Relaxed structures from a DFT study of interstitial C near the interface of SiO2 on the polar faces of 4H-SiC (model 3)

They can include metastable forms and reference structures, such as a clean host or a free molecule. Learned potentials proposed many of the starting structures, and made any amorphous part.

A periodic cell (C92H8O62Si119, charge -1, net moment 1 μB), relaxed in HSE06:
281
Lattice="11.0972 0 0 -0.4268 11.089 0 -0.2774 0.1456 26.3739" pbc="T T T"
C 4.118 4.493 0.609
C 3.277 7.483 0.601
C 8.032 0.789 0.679
C 5.028 1.527 0.707
C 10.13 3.014 0.736
C 7.134 3.765 0.684
C 5.508 9.646 0.688
C 0.036 0.056 0.751
C 1.955 2.183 0.751
C 1.154 5.221 0.751
C 9.297 5.97 0.793
C 6.312 6.711 0.766
C 0.335 8.174 0.796
C 8.513 8.979 0.816
C 2.41 10.413 0.832
Si 3.712 2.751 1.246
Si 9.772 1.266 1.285
Si 6.736 2.028 1.319
Si 0.727 3.498 1.347
Si 8.849 4.245 1.328
Si 5.847 4.982 1.309
Si 2.866 5.739 1.276
Si 5.013 7.941 1.313
Si 4.185 10.886 1.289
Si -0.104 6.457 1.375
Si 8.03 7.205 1.354
Si 2.03 8.66 1.38
Si 10.23 9.447 1.413
Si 7.177 10.183 1.373
Si 1.625 0.545 1.625
C 9.732 1.278 3.202
C 6.729 2.023 3.201
C 3.723 2.762 3.166
C 0.749 3.5 3.233
C 8.858 4.238 3.217
C 5.86 4.981 3.194
C 2.887 5.731 3.18
C 8.02 7.217 3.232
C 5.012 7.943 3.201
C 7.169 10.165 3.24
C 4.17 10.89 3.197
C -0.094 6.461 3.253
C 2.042 8.669 3.261
C 10.18 9.428 3.284
C 1.616 0.545 3.412
Si 8.442 2.511 3.841
Si 5.438 3.257 3.822
Si 2.461 4.003 3.834
Si 7.579 5.476 3.84
Si 4.586 6.217 3.836
Si 6.303 0.299 3.85
Si 3.346 1.049 3.889
Si 0.314 1.795 3.913
Si 10.569 4.738 3.866
Si 1.614 6.946 3.875
Si 9.73 7.698 3.884
Si 6.728 8.434 3.85
Si 3.745 9.172 3.865
Si 0.77 9.889 3.949
Si 8.883 10.655 3.877
C 6.304 0.296 5.737
C 8.442 2.514 5.733
C 5.445 3.258 5.714
C 2.467 4.003 5.73
C 7.585 5.477 5.728
C 4.592 6.219 5.724
C 6.73 8.431 5.734
C 3.333 1.047 5.768
C 0.326 1.791 5.786
C 10.58 4.742 5.753
C 1.618 6.955 5.761
C 9.728 7.697 5.767
C 3.745 9.178 5.751
C 0.765 9.906 5.815
C 8.876 10.651 5.762
Si 5.872 4.986 6.346
Si 1.617 0.557 6.413
Si 9.72 1.288 6.388
Si 6.726 2.025 6.351
Si 3.744 2.774 6.371
Si 0.766 3.516 6.392
Si 8.872 4.245 6.359
Si 2.893 5.724 6.381
Si -0.086 6.467 6.395
Si 8.016 7.202 6.366
Si 5.023 7.941 6.365
Si 2.046 8.675 6.41
Si 10.151 9.417 6.417
Si 7.163 10.151 6.368
Si 4.174 10.898 6.387
C 6.722 2.023 8.225
C 3.736 2.771 8.242
C 8.884 4.25 8.231
C 5.873 4.987 8.221
C 8.025 7.205 8.239
C 5.025 7.944 8.238
C 7.166 10.146 8.245
C 1.612 0.559 8.301
C 9.725 1.285 8.256
C 0.773 3.515 8.273
C 2.893 5.729 8.263
C -0.077 6.477 8.277
C 2.041 8.684 8.286
C 10.155 9.421 8.3
C 4.165 10.899 8.261
Si 7.168 3.757 8.829
Si 10.997 0.06 8.935
Si 8.013 0.789 8.854
Si 5.003 1.543 8.88
Si 2.048 2.287 8.936
Si 10.161 3.009 8.883
Si 4.165 4.483 8.882
Si 1.189 5.237 8.928
Si 9.311 5.982 8.882
Si 6.317 6.716 8.855
Si 3.321 7.457 8.904
Si 8.45 8.918 8.915
Si 5.452 9.669 8.875
Si 2.461 10.404 8.932
Si 0.343 8.197 8.954
C 8.002 0.782 10.713
C 7.179 3.759 10.683
C 6.326 6.721 10.721
C 5.451 9.676 10.747
C -0.113 0.067 10.836
C 4.987 1.547 10.761
C 2.051 2.287 10.843
C 10.167 2.998 10.757
C 4.159 4.478 10.753
C 1.188 5.235 10.821
C 9.331 5.988 10.754
C 3.324 7.469 10.777
C 8.458 8.91 10.817
C 2.453 10.407 10.825
C 0.35 8.211 10.865
Si 6.72 2.033 11.272
Si 8.898 4.254 11.309
Si 5.881 4.984 11.279
Si 9.664 1.299 11.41
Si 2.908 5.743 11.421
Si 8.03 7.159 11.42
Si 5.04 7.944 11.357
Si 7.161 10.154 11.367
Si 4.169 10.902 11.398
Si 1.604 0.56 11.46
Si 3.75 2.792 11.509
Si 0.761 3.509 11.461
Si -0.068 6.481 11.481
Si 2.064 8.683 11.527
Si 10.153 9.435 11.507
C 6.703 2.019 13.077
C 8.932 4.264 13.128
C 5.88 4.988 13.086
C 2.997 5.995 13.212
C 5.092 7.959 13.214
C 7.15 10.143 13.232
C 1.578 0.59 13.345
C 9.571 1.295 13.31
C 0.685 3.45 13.349
C 8.027 7.115 13.334
C 4.192 10.889 13.284
C -0.069 6.498 13.37
C 10.142 9.46 13.45
C 3.779 2.754 13.518
C 2.075 8.752 13.463
Si 6.326 0.354 13.755
Si 8.276 2.67 13.831
Si 4.715 6.232 13.766
Si 6.775 8.396 13.803
Si 0.168 1.751 13.862
Si 5.636 3.322 13.89
Si 10.552 4.767 13.905
Si 7.549 5.269 13.851
Si 3.342 0.982 13.963
Si 9.712 7.679 13.987
Si 3.859 9.162 13.953
Si 8.774 10.669 13.968
Si 0.788 9.978 14.055
Si 1.625 7.002 14.169
Si 2.292 3.635 14.343
C 2.395 5.372 14.416
C 7.166 3.745 15.082
O 6.456 0.577 15.373
O 4.963 6.034 15.386
O 6.763 8.316 15.429
O -0.138 1.72 15.468
O 10.239 4.804 15.534
H 9.665 7.66 15.468
O 3.328 0.74 15.591
O 4.262 9.119 15.582
O 8.458 10.687 15.604
O 0.899 10.186 15.703
O 1.529 7.53 15.804
O 1.96 3.129 15.882
H 7.184 3.743 16.166
Si 7.122 11.113 16.424
Si 5.599 8.753 16.459
Si 0.757 2.355 16.641
Si 1.863 11.122 16.615
Si 4.742 6.096 16.972
Si 10.549 4.817 17.112
Si 1.81 6.801 17.207
O 3.201 6.018 17.331
O 6.316 9.969 17.261
O 1.401 1.126 17.448
O 7.927 1.199 17.453
O 0.726 5.673 17.503
O 5.323 7.53 17.478
O -0.187 3.294 17.559
O 5.444 4.856 17.732
O 2.686 10.435 17.817
O 9.384 5.523 18.007
O 1.782 7.755 18.525
Si 7.589 1.675 18.932
O 6.991 3.174 18.953
Si 5.676 4.1 19.133
Si 9.611 6.256 19.446
Si 2.553 10.497 19.424
O 10.472 7.641 19.49
O 4.433 3.16 19.582
O 6.531 0.68 19.668
O 8.969 1.638 19.782
Si 0.879 8.191 19.784
O 3.816 9.607 19.935
O 1.142 9.801 19.883
O 3.047 0.921 20.034
O 8.142 6.645 19.975
O 5.937 5.207 20.282
O 10.38 5.154 20.372
O 5.859 7.85 20.538
Si 3.826 2.17 20.72
Si 6.745 6.519 20.758
Si 4.761 8.925 21.047
Si 6.265 0.597 21.272
O 1.306 7.623 21.253
Si 9.03 1.683 21.386
O 5.008 1.536 21.632
O 2.919 3.05 21.726
O 5.575 10.158 21.736
Si 10.351 4.474 21.83
O 9.42 3.162 21.856
O 10.095 0.639 21.999
O 7.58 1.234 21.973
O 2.789 5.702 22.106
O 3.791 8.135 22.062
O 7.102 6.313 22.331
Si 2.455 7.274 22.331
O 0.699 4.133 22.436
Si 2.301 4.246 22.613
O 9.644 5.529 22.806
O 8.764 9.623 23.274
Si 8.238 5.97 23.415
Si 9.497 11.057 23.449
O 2.021 7.585 23.897
O -0.131 11.056 24.119
O 2.717 4.175 24.194
O 8.633 7.263 24.277
Si 8.062 8.733 24.427
O 9.011 0.812 24.469
O 7.749 4.908 24.5
O 6.456 8.637 24.53
O 5.273 4.113 24.624
O 7.146 2.429 24.676
O 3.967 9.099 24.706
O 5.943 11.111 24.689
O 4.081 6.392 24.773
Si 3.913 4.81 25.113
Si 3.179 7.72 25.074
Si 7.584 0.99 25.204
Si 6.753 3.872 25.209
Si 5.385 9.677 25.21
Si 0.819 0.404 25.573
O 1.363 1.973 25.724
O 8.555 9.398 25.804
O 1.741 10.562 25.799
H 4.758 1.656 25.983
H 9.888 3.182 26.013
H 0.824 5.359 26.028
H 6.053 6.86 26.046
H 9.05 6.134 26.078
H 0.057 8.331 26.074

A periodic cell (C92H8O62Si119, charge -2), relaxed in HSE06:
281
Lattice="11.0972 0 0 -0.4268 11.089 0 -0.2774 0.1456 26.3739" pbc="T T T"
C 4.114 4.486 0.611
C 3.27 7.476 0.595
C 8.026 0.782 0.679
C 5.023 1.519 0.704
C 1.95 2.176 0.749
C 10.123 3.006 0.735
C 7.128 3.757 0.685
C 1.147 5.214 0.748
C 5.504 9.638 0.686
C 0.03 0.048 0.75
C 9.29 5.96 0.795
C 6.306 6.703 0.764
C 0.327 8.166 0.794
C 8.506 8.976 0.818
C 2.405 10.405 0.83
Si 3.707 2.742 1.246
Si 9.765 1.258 1.288
Si 6.73 2.02 1.322
Si 0.72 3.49 1.347
Si 8.843 4.236 1.333
Si 5.842 4.975 1.313
Si 2.859 5.732 1.275
Si 5.007 7.934 1.312
Si 4.18 10.878 1.29
Si -0.111 6.449 1.376
Si 8.024 7.198 1.353
Si 2.023 8.653 1.379
Si 10.223 9.44 1.416
Si 7.171 10.177 1.379
Si 1.62 0.537 1.625
C 9.723 1.268 3.201
C 6.721 2.013 3.201
C 3.715 2.752 3.163
C 0.74 3.49 3.229
C 8.849 4.229 3.216
C 5.853 4.972 3.193
C 2.878 5.723 3.175
C 8.011 7.21 3.228
C 5.004 7.935 3.198
C 7.16 10.157 3.242
C 4.162 10.88 3.195
C -0.104 6.453 3.25
C 2.033 8.661 3.257
C 10.17 9.42 3.283
C 1.608 0.536 3.407
Si 8.433 2.502 3.848
Si 5.43 3.248 3.825
Si 2.452 3.993 3.832
Si 7.572 5.468 3.843
Si 4.578 6.208 3.835
Si 6.294 0.29 3.857
Si 3.337 1.038 3.891
Si 0.305 1.784 3.912
Si 10.559 4.729 3.868
Si 1.604 6.938 3.874
Si 9.719 7.69 3.885
Si 6.72 8.425 3.854
Si 3.737 9.162 3.866
Si 8.874 10.646 3.884
Si 0.76 9.88 3.95
C 6.294 0.286 5.74
C 8.431 2.504 5.736
C 5.436 3.248 5.712
C 2.457 3.99 5.72
C 10.568 4.732 5.749
C 7.577 5.469 5.726
C 4.584 6.21 5.717
C 6.721 8.422 5.732
C 3.734 9.167 5.748
C 3.322 1.032 5.764
C 0.314 1.776 5.779
C 1.605 6.946 5.752
C 9.712 7.691 5.763
C 0.752 9.896 5.81
C 8.864 10.641 5.766
Si 5.865 4.978 6.348
Si 1.605 0.544 6.418
Si 9.709 1.278 6.396
Si 6.716 2.016 6.36
Si 3.733 2.76 6.368
Si 0.753 3.501 6.385
Si 8.861 4.237 6.368
Si 2.882 5.713 6.373
Si -0.103 6.461 6.39
Si 8.003 7.193 6.377
Si 5.015 7.931 6.367
Si 2.032 8.666 6.409
Si 10.138 9.407 6.425
Si 7.151 10.141 6.381
Si 4.164 10.884 6.396
C 6.711 2.014 8.23
C 3.723 2.752 8.228
C 8.871 4.241 8.237
C 5.866 4.98 8.212
C 2.878 5.717 8.241
C 8.007 7.195 8.248
C 5.018 7.933 8.23
C 1.6 0.546 8.301
C 9.713 1.275 8.261
C 0.756 3.494 8.252
C -0.101 6.474 8.259
C 2.024 8.677 8.274
C 10.142 9.409 8.304
C 7.152 10.134 8.255
C 4.155 10.882 8.266
Si 7.152 3.751 8.845
Si 10.985 0.048 8.945
Si 8.001 0.778 8.866
Si 4.991 1.529 8.887
Si 2.035 2.277 8.935
Si 10.148 3.001 8.894
Si 4.157 4.465 8.859
Si 1.159 5.222 8.888
Si 9.296 5.975 8.896
Si 6.297 6.705 8.876
Si 3.311 7.454 8.887
Si 8.438 8.906 8.932
Si 5.439 9.649 8.898
Si 2.45 10.39 8.941
Si 0.333 8.184 8.961
C 7.993 0.77 10.721
C 7.157 3.757 10.697
C 4.151 4.448 10.703
C 1.141 5.215 10.737
C 6.302 6.707 10.744
C 3.309 7.46 10.732
C 4.976 1.53 10.761
C 2.035 2.278 10.837
C 10.154 2.993 10.767
C 9.315 5.983 10.768
C 8.447 8.896 10.83
C 5.436 9.644 10.773
C 2.443 10.389 10.829
C 10.547 11.144 10.842
C 0.343 8.196 10.873
Si 6.707 2.024 11.278
Si 8.877 4.25 11.328
Si 5.836 4.978 11.313
Si 2.87 5.702 11.31
Si 9.658 1.293 11.422
Si 8.007 7.146 11.448
Si 4.998 7.901 11.419
Si 7.147 10.139 11.383
Si 4.16 10.884 11.411
Si 1.598 0.548 11.462
Si 3.738 2.788 11.503
Si 0.758 3.523 11.456
Si -0.064 6.458 11.483
Si 2.068 8.649 11.538
Si 10.147 9.42 11.523
C 2.923 6.005 12.988
C 6.699 2.009 13.078
C 8.898 4.271 13.149
C 5.8 4.977 13.117
C 7.147 10.136 13.242
C 1.579 0.583 13.342
C 9.591 1.309 13.321
C 5.045 7.919 13.29
C 4.184 10.892 13.295
C 0.723 3.514 13.356
C -0.052 6.473 13.384
C 8.007 7.108 13.363
C 3.765 2.764 13.493
C 2.09 8.737 13.483
C 10.143 9.449 13.468
Si 6.321 0.348 13.757
Si 8.264 2.666 13.843
Si 6.741 8.383 13.841
Si 3.335 1.006 13.949
Si 0.205 1.788 13.858
Si 5.614 3.308 13.888
Si 10.53 4.769 13.91
Si 7.477 5.265 13.88
Si 4.543 6.151 13.915
Si 9.715 7.657 14.006
Si 3.864 9.162 13.987
Si 8.778 10.674 13.977
Si 1.694 6.952 14.127
Si 0.799 9.965 14.069
Si 2.363 3.81 14.324
C 2.832 5.518 14.464
C 7.144 3.718 15.093
O 6.453 0.585 15.375
O -0.074 1.744 15.466
O 5.336 6.119 15.464
H 9.662 7.642 15.485
O 6.796 8.435 15.467
O 3.34 0.787 15.583
O 10.275 4.818 15.552
O 4.261 9.151 15.629
O 8.471 10.736 15.616
O 0.93 10.201 15.718
O 1.387 7.466 15.783
O 1.978 3.25 15.86
H 7.154 3.723 16.177
Si 7.126 11.15 16.428
Si 5.614 8.81 16.499
Si 0.821 2.414 16.618
Si 1.892 11.157 16.608
Si 4.854 6.17 16.983
Si 10.61 4.824 17.123
O 3.283 6.117 17.226
Si 1.835 6.796 17.164
O 6.321 10.038 17.305
O 1.468 1.191 17.438
O 7.922 1.255 17.45
O -0.161 3.293 17.564
O 0.823 5.616 17.553
O 5.369 7.614 17.559
O 5.464 4.927 17.831
O 2.712 10.466 17.816
O 9.445 5.545 18.011
O 1.8 7.758 18.493
Si 7.595 1.7 18.936
O 7.006 3.2 19.007
Si 5.693 4.129 19.191
Si 2.576 10.505 19.418
Si 9.639 6.267 19.451
O 10.494 7.652 19.504
O 4.449 3.178 19.623
O 6.539 0.701 19.677
O 8.979 1.639 19.786
Si 0.913 8.191 19.757
O 3.835 9.611 19.937
O 1.169 9.801 19.875
O 8.162 6.638 19.977
O 3.068 0.921 20.051
O 5.963 5.201 20.376
O 10.392 5.168 20.397
O 5.892 7.862 20.547
Si 3.842 2.17 20.739
Si 6.775 6.533 20.78
Si 4.784 8.929 21.043
O 1.347 7.618 21.228
Si 6.278 0.604 21.277
Si 9.041 1.685 21.387
O 5.021 1.537 21.656
O 5.592 10.163 21.738
O 2.925 3.035 21.752
Si 10.361 4.476 21.845
O 9.435 3.162 21.866
O 10.102 0.635 22
O 7.593 1.237 21.982
O 2.81 5.692 22.11
O 3.821 8.127 22.06
Si 2.481 7.27 22.317
O 0.71 4.132 22.447
O 7.146 6.369 22.356
Si 2.31 4.242 22.622
O 9.663 5.519 22.843
O 8.762 9.617 23.275
Si 8.261 5.98 23.44
Si 9.495 11.052 23.448
O 2.034 7.582 23.882
O -0.134 11.045 24.119
O 2.715 4.174 24.206
O 8.661 7.266 24.313
Si 8.065 8.731 24.434
O 9.012 0.809 24.468
O 7.74 4.914 24.507
O 6.459 8.627 24.53
O 5.271 4.104 24.625
O 7.151 2.426 24.677
O 3.971 9.094 24.703
O 5.947 11.103 24.687
O 4.086 6.387 24.774
Si 3.914 4.806 25.12
Si 3.181 7.715 25.07
Si 7.585 0.985 25.205
Si 6.751 3.868 25.212
Si 5.388 9.669 25.211
Si 0.814 0.395 25.575
O 1.356 1.965 25.721
O 8.542 9.414 25.807
O 1.737 10.555 25.795
H 4.754 1.648 25.981
H 9.878 3.173 26.012
H 0.816 5.352 26.025
H 6.046 6.849 26.044
H 9.045 6.121 26.082
H 0.048 8.324 26.072
